Simulation summary

CrMg2Y3S8 [R-3m]; r²SCAN; modulus of rigidity 27.0 GPa; Young's modulus (Y) 71.7 GPa; ν 0.33; density 3.19 g/cm3; K 68.4 GPa; elastic anisotropy (universal index) 0.44
rock-salt BiDy; r2SCAN+rVV10; modulus of rigidity 38.8 GPa; Young's modulus (Y) 96.3 GPa; ν 0.24; density 10 g/cm3; K 62.3 GPa; elastic anisotropy (universal index) 1.3
AgTaHf [P4/nmm]; r²SCAN; modulus of rigidity 60.2 GPa; Young's modulus (Y) 159 GPa; ν 0.32; density 13.7 g/cm3; K 145 GPa; elastic anisotropy (universal index) 0.56
PdPt5Se12 [C2/m]; r2SCAN+rVV10; modulus of rigidity 25.8 GPa; Young's modulus (Y) 65.2 GPa; ν 0.27; density 8.56 g/cm3; K 32.5 GPa; elastic anisotropy (universal index) 3.7
LaNiPdP2 [P4/nmm]; r²SCAN; modulus of rigidity 66.4 GPa; Young's modulus (Y) 171 GPa; ν 0.29; density 7.32 g/cm3; K 136 GPa; elastic anisotropy (universal index) 0.25
Rh2NiGe [Fm-3m]; r²SCAN; modulus of rigidity 72.2 GPa; Young's modulus (Y) 196 GPa; ν 0.35; density 10.7 g/cm3; K 223 GPa; elastic anisotropy (universal index) 0.91
Pd3Ta2Se8 [Pbam]; r²SCAN; modulus of rigidity 17.0 GPa; Young's modulus (Y) 41.6 GPa; ν 0.22; density 7.12 g/cm3; K 21.5 GPa; elastic anisotropy (universal index) 2.6
PdRh3V2 [Cmmm]; r²SCAN; modulus of rigidity 118 GPa; Young's modulus (Y) 304 GPa; ν 0.29; density 10.5 g/cm3; K 242 GPa; elastic anisotropy (universal index) 0.49
In2Ti4CN [P-3m1]; r²SCAN; modulus of rigidity 102 GPa; Young's modulus (Y) 248 GPa; ν 0.21; density 6.32 g/cm3; K 144 GPa; elastic anisotropy (universal index) 0.01
YPd2Al [P63/mmc]; r²SCAN; modulus of rigidity 38.5 GPa; Young's modulus (Y) 104 GPa; ν 0.35; density 7.30 g/cm3; K 112 GPa; elastic anisotropy (universal index) 0.05
Pd6Ge2P [P-62m]; r²SCAN; modulus of rigidity 47.0 GPa; Young's modulus (Y) 129 GPa; ν 0.38; density 10.2 g/cm3; K 172 GPa; elastic anisotropy (universal index) 1.4
MnZn2S3 [Cc]; r²SCAN; modulus of rigidity 28.0 GPa; Young's modulus (Y) 74.4 GPa; ν 0.33; density 3.86 g/cm3; K 72.1 GPa; elastic anisotropy (universal index) 0.88